DFT results

crystal	space group	theory	result
Sc<sub>3</sub>Ir<sub>2</sub>PdSn<sub>3</sub>	P-62m	r2SCAN	quadrupole coupling size (Ir) 659 MHz; highest NQR line (Ir) 329 MHz
Ba<sub>6</sub>IrPd<sub>2</sub>Au	R3	r2SCAN	quadrupole coupling size (Au) 106 MHz; highest NQR line (Au) 53.1 MHz
NaOsCl5	C2/c	r2SCAN+rVV10	quadrupole coupling size (Os) 393 MHz; highest NQR line (Os) 208 MHz
RbAuP	Cmce	r2SCAN+rVV10	quadrupole coupling size (Au) 929 MHz; highest NQR line (Au) 472 MHz
Ca2MnIr4Ga3	P-4m2	r2SCAN	quadrupole coupling size (Mn) 3.02 MHz; highest NQR line (Mn) 0.905 MHz
Ba<sub>8</sub>PtAgAu<sub>2</sub>	P2/m	r2SCAN	quadrupole coupling size (Au) 64.3 MHz; highest NQR line (Au) 36.2 MHz
HfPd<sub>12</sub>Au<sub>6</sub>	R-3	r2SCAN	quadrupole coupling size (Au) 21.1 MHz; highest NQR line (Au) 11.9 MHz
CaAuZnAl<sub>2</sub>	I4mm	r2SCAN	quadrupole coupling size (Au) 99.9 MHz; highest NQR line (Au) 50.0 MHz
hexagonal GeSb2Te4	R-3m	r2SCAN+rVV10	quadrupole coupling size (Sb) 6.29 MHz; highest NQR line (Sb) 1.89 MHz
La<sub>2</sub>Ir<sub>2</sub>Zn	C2/c	r2SCAN	quadrupole coupling size (Ir) 698 MHz; highest NQR line (Ir) 395 MHz
Tl<sub>3</sub>Bi<sub>2</sub>SbTe<sub>6</sub>	C2/m	r2SCAN+rVV10	quadrupole coupling size (Sb) 7.61 MHz; highest NQR line (Sb) 2.23 MHz
ScIrGe	P-62m	r2SCAN	quadrupole coupling size (Ir) 222 MHz; highest NQR line (Ir) 112 MHz
BaSr<sub>2</sub>Zn<sub>2</sub>	C2/m	r2SCAN	quadrupole coupling size (Sr) 21.4 MHz; highest NQR line (Sr) 3.30 MHz
Ca<sub>2</sub>LaSn	P4/mmm	r2SCAN	quadrupole coupling size (La) 40.7 MHz; highest NQR line (La) 8.72 MHz
Ge<sub>2</sub>IrTe<sub>2</sub>Se<sub>2</sub>	C2/m	r2SCAN+rVV10	quadrupole coupling size (Ir) 175 MHz; highest NQR line (Ir) 88.9 MHz
PdAuAl	Cmcm	r2SCAN	quadrupole coupling size (Au) 67.2 MHz; highest NQR line (Au) 33.8 MHz
La<sub>4</sub>SbN<sub>2</sub>	Cmcm	r2SCAN	quadrupole coupling size (N) 0.751 MHz; highest NQR line (N) 0.574 MHz
NiAs<sub>2</sub>O	C2/m	r2SCAN	quadrupole coupling size (O) 4.54 MHz; highest NQR line (O) 1.26 MHz
MgCoMn3O8	Cm	r2SCAN+U	quadrupole coupling size (Co) 110 MHz; highest NQR line (Co) 21.3 MHz
LaAuGaAl<sub>2</sub>	Imm2	r2SCAN	quadrupole coupling size (Au) 25.1 MHz; highest NQR line (Au) 14.5 MHz
MgAu6Zn8	R-3	r2SCAN	quadrupole coupling size (Au) 135 MHz; highest NQR line (Au) 68.9 MHz
La<sub>4</sub>PdAg	P4/mcc	r2SCAN	quadrupole coupling size (Pd) 43.9 MHz; highest NQR line (Pd) 13.2 MHz; field gradient Vzz (Ag) -1.24 ×10²¹ V/m²; field gradient's asymmetry (Ag) 0.00
La<sub>3</sub>IrAu	P-1	r2SCAN	quadrupole coupling size (Au) 206 MHz; highest NQR line (Au) 110 MHz
LaAuSi	P6<sub>3</sub>/mmc	r2SCAN	quadrupole coupling size (Au) 622 MHz; highest NQR line (Au) 311 MHz
BaAuGa	P63/mmc	r2SCAN	quadrupole coupling size (Au) 433 MHz; highest NQR line (Au) 217 MHz; field gradient Vzz (Ga) 5.27 ×10²¹ V/m²; quadrupole coupling size (Ga) 21.8 MHz; highest NQR line (Ga) 10.9 MHz
BaAuZn<sub>2</sub>	Cmcm	r2SCAN	quadrupole coupling size (Au) 366 MHz; highest NQR line (Au) 187 MHz
Ba<sub>6</sub>PdAg	P-31c	r2SCAN	quadrupole coupling size (Pd) 4.84 MHz; highest NQR line (Pd) 1.45 MHz; field gradient Vzz (Ag) 0.88 ×10²¹ V/m²; field gradient's asymmetry (Ag) 0.00
TiNiIrZn	I-4m2	r2SCAN	quadrupole coupling size (Ni) 0.491 MHz; highest NQR line (Ni) 0.246 MHz; field gradient Vzz (Ir) 5.39 ×10²¹ V/m²; field gradient's asymmetry (Ir) 0.00; quadrupole coupling size (Ir) 106 MHz; highest NQR line (Ir) 53.2 MHz
Ca2Au6In	P-3m1	r2SCAN	quadrupole coupling size (Au) 118 MHz; highest NQR line (Au) 59.3 MHz
Mg<sub>3</sub>Ir<sub>3</sub>CuGa<sub>2</sub>	P-62m	r2SCAN	quadrupole coupling size (Ir) 431 MHz; highest NQR line (Ir) 221 MHz
LaIrPN	P4/nmm	r2SCAN	quadrupole coupling size (Ir) 466 MHz; highest NQR line (Ir) 233 MHz
BaAu<sub>2</sub>In	Pnma	r2SCAN	quadrupole coupling size (Au) 376 MHz; highest NQR line (Au) 215 MHz